Calculated properties

the gas-phase reaction WOI2 → WI2 + O; a collision-limit estimate on CCSD(T)//PBE0-D3(BJ) with Lindemann falloff (remark: not checked against measurements); log10 of an upper bound on the rate constant in s⁻¹ (300 °C, in 100 Pa of N2) -52.1
c-In$_{2}$O$_{3}$, Al$_\text{In}$-N$_\text{O}$ complex, most favourable atomic arrangement for each defect charge; HSE06 (remark: not checked against measurements); relaxation volume (charge +2, Fermi level at the valence band top) -1.7 Å³; relaxation volume (charge +2, Fermi level at the conduction band bottom) 10.2 Å³
oxidative addition reaction Rh(acac)(CO) + SiH$_{2}$Cl$_{2}$ → RhH(SiHCl$_{2}$)(acac)(CO) in the gas phase, acac: acetylacetonate; collision theory for hard spheres 5 Å across (remark: not checked against measurements; no saddle was found, and the real rate may be far lower; may be far slower at low pressure); log10 of an upper bound on the rate constant in cm³ molecule⁻¹ s⁻¹ (100 °C, high-pressure limit) -9.6; log10 of an upper bound on the rate constant in cm³ molecule⁻¹ s⁻¹ (200 °C, high-pressure limit) -9.5; log10 of an upper bound on the rate constant in cm³ molecule⁻¹ s⁻¹ (300 °C, high-pressure limit) -9.5; log10 of an upper bound on the rate constant in cm³ molecule⁻¹ s⁻¹ (400 °C, high-pressure limit) -9.5
reaction Hf(SiCl$_{3}$)Cl$_{3}$(g) → Hf(SiCl$_{3}$)Cl$_{2}$(g) + Cl(g); B2GP-PLYP-D3(BJ)//ωB97X-D3(BJ) (remark: not checked against measurements); bond dissociation energy at 0 K 5.49 eV
ZnGaInO$_{4}$ (P2/m), N$_\text{O}$-H$_\text{i}$ complex, Ga and Zn ordered in rows, charge 0, on the O site with 2 Ga at 1.90 Å and 2 Zn at 1.99 to 2.34 Å, atom: Zn with 4 O at 1.95 to 2.29 Å and 1 N at 2.01 Å, 2.0 Å from the defect; r2SCAN ΔSCF (remark: such values missed their lab check, which had only other elements); core-level Zn 2p binding-energy shift (relative to the perfect crystal) -0.09 eV; initial-state part of the Zn 2p shift (relative to the perfect crystal) 0.05 eV; final-state (screening) part of the Zn 2p shift (relative to the perfect crystal) -0.14 eV
body-centered cubic W, vacancy-assisted diffusion of substitutional Al on W sites, path: the lowest for long-range travel; RPBE (remark: the same calculation in PBEsol missed its lab check); migration volume (positive if pressure raises the barrier) 1.0 Å³; slope of the migration barrier with tensile biaxial strain in the (110) plane (minimum over orientations) -77 meV/%; slope of the migration barrier with tensile biaxial strain in the (110) plane (maximum over orientations) 45 meV/%; slope of the migration barrier with tensile strain under uniaxial stress along [100] (minimum over orientations) -12 meV/%; slope of the migration barrier with tensile strain under uniaxial stress along [100] (maximum over orientations) 0 meV/%
a-SiO_x with x = 1.75 (simulation cell: Si$_{40}$O$_{70}$), one H2 molecule, bottleneck geometry for a single cell: centre to nearest atom of the empty glass 2.58 Å, ring composition 8 Si and 7 O, shortest guest–glass separation H···O 2.63 Å; transition-state theory on r2SCAN+rVV10 (remark: not checked against measurements; the glass is a bond-switching model; uncertain by an order of magnitude or more; a real film may be far more permeable); log10 of the permeability in mol/(m s Pa) (that cell's, dilute gas, 25 °C) -15.1; log10 of the permeability in mol/(m s Pa) (that cell's, dilute gas, 200 °C) -14.0; log10 of the permeability in mol/(m s Pa) (that cell's, dilute gas, 400 °C) -13.4; log10 of the permeability in mol/(m s Pa) (that cell's, dilute gas, 900 °C) -12.7
zinc blende GaAs, V$_\text{Ga}$ center, net charge -1, S = 1 spin state, roughly trigonal (C_3v); HSE06 (remark: probably depends on the cell's size); net spin on all the As atoms 1.73 electrons; net spin on all the Ga atoms 0.27 electrons